At the HSE level, a beta-lanthanum disulfide(100) slab (8.0 Å thick film) shows an ionization potential of 6.46 eV. At the r2SCAN+rVV10 level, the (100) surface of Pb3SSeTe (C2/m) (19.5 Å film) shows an ionization potential of 4.61 eV. According to mBEEF, a (10-10) film of PbSnS2 (about 8 Å thick ({211} on the underlying cubic axes)) has an ionization potential of 4.64 eV. At the r2SCAN+D3(BJ) level, an As substitutional on Se (As(Se)) (site 3 of 3) in a sheet of ordered InSe₀.₇₅S₀.₂₅ (on 1 of 12 sublattice sites) (remark: doubtful) shows an ionization potential of 6.08 eV. At the TASK level, a K₂HfH₆(101̄0) slab (#189) (10.9 Å thick film) shows an ionization potential of 3.79 eV. At the GGA-PBEsol level, a LaCO(010) slab (#12) (4.0 Å thick film) shows an ionization potential of 4.94 eV. According to GGA-PBEsol, an ordered GaAs₀.₆Sb₀.₄(100) slab (#119) (6.2 Å thick film) has an ionization potential of 4.66 eV. According to HSE, a (100) slab of CsHSe (thickness ≈ 10 Å, indices referred to the ordered cell) has an ionization potential of 4.70 eV.